With RPBE//rev-vdW-DF2, we obtain for the reaction Ti(N(CH3)2)2Cl2* → Ti(N(CH3)2)2Cl* + Cl* on Si-terminated C54-TiSi2(111) precovered with 3.7 N(CH3)2 per nm² (A = 1.36 nm²) (remark: the saddle has no imaginary mode on a rigid slab; the surface itself rearranges; the layer rearranges into a higher form than its reference, and a lower one may exist; the reactant is unbound in this method, so this means little) an intrinsic activation energy of the surface step, from the adsorbed reactant of 3.99 eV.
Calculations on an O atom (bonded to 1 Ga and 3 Zn; 2.87 Å from the defect) at interstitial H (charge -1; as H on metal; nearest metals Zn at 1.7 Å, Zn at 1.8 Å, Zn at 2.8 Å, Zn at 3.3 Å and Zn at 3.4 Å) in Ga-Zn-O in the amorphous phase (Ga:Zn at. ratio 1:5) with LAK on r2SCAN geometries (remark: such values missed their lab check; a learned potential made the glass; usually not the lowest form at this charge) yield a ¹⁷O quadrupole coupling C_Q (eQV_zz/h) of 3.74 MHz.
Calculations on an O atom (neighbours Ga at 1.92 Å (which has 5 O), In at 2.09 Å (5 O), In at 2.16 Å (6 O), In at 2.47 Å (5 O); 3.69 Å from the defect) at an O vacancy (charge +2; the missing O was bonded to 2 In and 2 Ga; nearest metals In at 2.2 Å, Ga at 2.2 Å, Ga at 2.3 Å, In at 2.4 Å and In at 3.0 Å) in amorphous indium gallium zinc oxide with an atomic ratio of In:Ga:Zn = 3:2:1 (broadening of 1 eV, energy axis shifted so the ZnO peak matches experiment) with LAK with a full core hole on r2SCAN geometries (remark: such values missed their lab check; a learned potential made the glass; includes a lasting rearrangement of the glass) yield a X-ray absorption onset E_onset at the O K edge (0.25 Mb criterion) of 531.85 eV, a center of gravity of the O K-edge absorption from 528 to 548 eV of 538.70 eV, an oxygen K-edge absorption peak energy (1st of 4 peaks) of 533.3 eV, an O K-edge XAS peak position (peak 2 of 4) of 536.0 eV, an O K-edge absorption peak energy (3rd of 4 peaks) of 538.1 eV and a location of the 4th of 4 maxima in the O K-edge absorption cross-section of 546.1 eV.
Calculations on the reaction cyclo[CH(SiH3)CHCHCHCH]* → (Cp)* + SiH3* on Mo/Si-terminated tetragonal MoSi2(110) with RPBE//rev-vdW-DF2 (remark: the barrier may be far too high, as the path may not begin at the reactant's lowest pose) yield an intrinsic activation energy of the surface step, from the adsorbed reactant of 1.11 eV and a transition-state level on the energy profile, with the gas-phase reactant as zero of 0.38 eV.
Calculations on orthorhombic Rh2Si in Pnma (structure type Co2Si, b < a < c, shear plane (010), shear direction [001], all other σij = 0) with RPBE yield a shear stress based on instantaneous area at a shear strain γ of 17.5% of 8.47 GPa, a shear stress based on instantaneous area at a shear strain γ of 21% of 8.81 GPa and a shear stress based on instantaneous area at a shear strain γ of 24.5% of 8.98 GPa.
Calculations on Al at the coincidence interface of Ir(111) with Al-terminated α-Al2O3(0001) (one solute atom per 0.77 nm², matched at 3:1 surface cells, rotated by 30°, Al2O3 strained by -1.1% and -1.1%) with RPBE (remark: the same calculation in r2SCAN missed its lab check; an idealized interface, with no sites tried inside the Al2O3; the cell's two interfaces act on each other across the thin layer) yield a solute-induced change in the work of separation per solute atom in the Rice-Wang model, solute on the Ir side after fracture (negative = embrittling) of 0.60 eV.
With B3LYP-D4/C-PCM, we obtain for the aqueous-phase hydrolysis of the Si-Ge linkage by water in the SiH2(GeH3)-GeH3 cluster representing SiGe (1 M etchant, no further explicit water, direct path not via an adduct) (remark: this method missed its lab check; ωB97M-V's barriers for Ge and SiGe are far above those from measured etch rates) a ΔG(lower → upper point) at T = 25 °C using the barrier-determining pair from ωB97M-V of 173.5 kJ/mol.
Calculations on Ta randomly substituted for Mo in cubic molybdenum in Im-3m (6.0 for every 100 atomic sites of the perfect crystal) with r2SCAN on PBEsol geometries yield an electronic density of states at the Fermi energy, N(EF) of 0.48 states/(eV atom).
With r²SCAN, we obtain for the recoil ejection of H from the surface of H-covered Si(111) (one H on each first-layer Si) after incorporating 3.5 HF units per nm² of surface (1.15 nm² slab at 0 K, outermost H launched along the outward normal, 1 bond to substrate Si) a length of the H-Si bond anchoring it to the surface prior to recoil of 1.48 Å and a net Bader charge of the kicked hydrogen atom prior to recoil of -0.62 e.
Calculations on a nickel atom occupying a lanthanum lattice site in hexagonal lanthanum sesquioxide in P-3m1 (net spin moment: 2 μB for charge -1, 1 μB for charge -2, metastable defect configuration for charge -2) with DD-r2SCAN (remark: it has rearranged away from the named sites; one vibration describes it poorly; such barriers missed their lab check, and real ones can be far lower) yield a classical barrier to electron trapping by the defect in charge state -1, from configuration-coordinate curves of 0.00 eV and a Marcus activation energy for electron capture by the defect in charge state -1 of 0.00 eV.
With r2SCAN+rVV10, we obtain for the ligand transfer F* + SOCl2 → Cl* + SOFCl, which hands Cl to a top Zr atom (originally bonded to 6 F) on β-ZrF4(-111) surface (cell area 1.80 nm²) (remark: this method missed its lab check on barriers; includes a rearrangement after desorption; the barrier may be largely the molecule's release from another site) an effective barrier including desorption, defined as the largest rise from any state to a later state of 1.42 eV.
Calculations on the complex formed by an oxygen atom occupying a nitrogen lattice site and a zirconium atom occupying an aluminum lattice site in wurtzite aluminium nitride in P6_3mc (lowest-energy configuration for each charge state) with HSE (remark: the spin is unsure; not checked against measurements) yield a (1-/0) defect level above the top of the valence band of 4.69 eV, a pressure coefficient of ε(0/-1) − EV of 28 meV/GPa and a pressure coefficient of EC − ε(0/-1) of 15 meV/GPa.
Calculations on the P-on-C substitutional center near the interface of SiO2 with the polar basal planes of 4H-SiC (3.8 Å deep in 4H-SiC, interface 1, Si-face (0001) 4H-SiC/SiO2) with r²SCAN (remark: one site in one model; one charge is only metastable; the same calculation in HSE06 missed its lab check) yield a +1/0 CTL referenced to the 4H-SiC VBM of 2.65 eV and a 0/-1 CTL referenced to the 4H-SiC VBM of 2.96 eV.
With HSE, we obtain for the complex formed by a gallium atom occupying an aluminum lattice site and a lanthanum atom occupying an aluminum lattice site in α-aluminum(III) oxide (charge +2, spin 1, about C1 symmetry, nucleus: O with 2 Al at 1.89 to 1.94 Å, 1 Ga at 1.94 Å, 1 O at 2.17 Å and 1 La at 2.23 Å, 2.17 Å from the atom with the most spin) an isotropic hyperfine parameter a for ¹⁷O of -30.8 MHz, a ¹⁷O anisotropic HFCC A_aniso (A∥ = A_iso + 2A_aniso) of -23.8 MHz, a ¹⁷O CQ of -3.85 MHz, a quadrupolar asymmetry parameter ηQ of 0.54, a net spin within the atom's Voronoi cell of 0.277 electrons and a PAW-sphere s spin population of the atom of 0.009 electrons.
With DD-RSH-CAM, we obtain for a bromine atom occupying an oxygen lattice site in orthorhombic perovskite lead(II) zirconate in Pbam (4f site, 2 × Zr at mean 2.05 Å) (remark: this charge state isn't settled) a d_min(Br–Zr), q = +1 of 2.57 Å, a distance of the Br atom from the lattice site, charge +1 of 0.09 Å, a d_min(Br–Zr), q = -1 of 2.61 Å and a distance of the Br atom from the lattice site, charge -1 of 0.14 Å.
With r2SCAN+rVV10, we obtain for polar o-phase (Pca21) HfO2 containing uncompensated O vacancies at a site concentration of 3.12% ((111) film, 0% biaxial strain, Hf32O62 supercell, uniform polarization reversal via the tetragonal phase) (remark: not checked against measurements) a ferroelectric switching barrier of 82.2 meV per formula unit, an energy of the polarization-reversed state with respect to the starting state, for a fixed dopant arrangement of 0.0 meV per formula unit, a spontaneous polarisation along c, taken as half the switched charge of 55.3 μC/cm2 and an OOP spontaneous polarization of 32.3 μC/cm2.
Calculations on the band of the symmetric C-H stretch of CH3 bonded to Si (3 modes per cell) at the reacting site before the step O-SiMe3* + AlCl3 → O-AlCl2* + SiMe3Cl (earlier: SiMe3(NMe2) binds at O-H and loses NMe2 as HNMe2) on hydroxylated (101) face of α-cristobalite SiO2 with 4.9 OH nm⁻² present as single silanols (simulation cell of 1.6 nm²) with GGA-PBEsol yield a mean bond length ⟨r⟩ of the stretching bonds of 1.104 Å.
Calculations on an isolated slab with 4 metal-atom layers built from bulk non-polar Pbcn Hf0.5Zr0.5O2 in the (110) orientation (cations ordered in alternating Hf and Zr planes, 2 H2O added to each face of the 39 Å² surface cell, Miller indices for a 5.0 × 5.7 × 5.2 Å cell) with r2SCAN+rVV10 (remark: not checked against measurements) yield an interlayer separation Δz between cation planes 1 and 2 (plane 1 at the surface, two-face average) of 3.732 Å and an interlayer separation Δz between cation planes 2 and 3 (plane 1 at the surface, two-face average) of 3.735 Å.
With r2SCAN on r2SCAN+rVV10 geometries, we obtain for an M-phase (P21/c) ZrO2 (111) film with 6 layers of metal ions and vacuum on both sides (La-doped in the first subsurface cation layer, 2 La on Zr sites and 1 oxygen vacancy per 49 Å², unpassivated) (remark: not checked against measurements) an E_sol (from h-La2O3, releasing m-ZrO2) of 0.093 eV per La and a doping-induced change in the vacuum level difference (dopant-side surface minus opposite surface) of -0.65 eV.
With RPBE on r2SCAN geometries, we obtain for Mn migration by the interstitial mechanism in RhSi in Pnma (axes b < a < c) a Mn magnetic moment in the lowest-energy configuration of 2.15 Bohr magnetons.
Calculations on the solute Ag on the (111) surface of Ir in Fm-3m (unreconstructed, with the B step (close-packed, with a triangular microfacet), on the vicinal (332) surface with terraces 12.5 Å wide, one Ag per 8.1 Å of step, with Ag in place of a top-layer Ir atom at the step's foot) with GGA-PBEsol yield a vertical position with respect to the bulk-terminated step edge (positive upward) of -2.06 Å, a lateral offset from the unrelaxed step edge toward the lower terrace of 0.92 Å and a d_min(Ag-Ir) of 2.69 Å.
Calculations on an O atom (bonded to 1 In and 2 Ga; 3.51 Å from the defect) at an O vacancy with one H 3.3 Å away (charge -1; as H on metal; the missing O was bonded to 1 In and 2 Ga; the metals nearest to the vacant site are In at 1.5 Å, Ga at 1.7 Å, Ga at 2.7 Å, Ga at 3.5 Å and In at 3.7 Å) in In-Ga-O in the amorphous phase (In:Ga at. ratio 1:1) with HSE06 on r2SCAN geometries (remark: such values missed their lab check; a learned potential made the glass; metals trap two of the electrons, and in HSE06 such forms are almost never as stable as charge +1) yield a ¹⁷O quadrupole coupling C_Q (eQV_zz/h) of 4.82 MHz.
With r²SCAN, we obtain for F at the Σ11 (113)[1-10] STGB in fcc Al (substitutional solute on the Al site, 2.52 atoms nm⁻²) a closest F-Al approach of 1.82 Å and a change in grain boundary normal expansion with respect to the clean boundary of 0.06 Å.
Calculations on Ru(tmm)(CO)3 adsorbed on Al/Ru-terminated RuAl(110) (tmm: trimethylenemethane) with r2SCAN+rVV10//rev-vdW-DF2 (remark: the same calculation in rev-vdW-DF2 missed its lab check; a pose with a barely broken bond is lower; some starts fell apart, so it may be short-lived; the slab's lower magnetic state isn't used) yield a ΔE_ads (negative for stable adsorption) of -3.51 eV and a formation energy w.r.t. Ru(s) + CH4(g) + H2O(g) + H2(g) of 8.03 eV.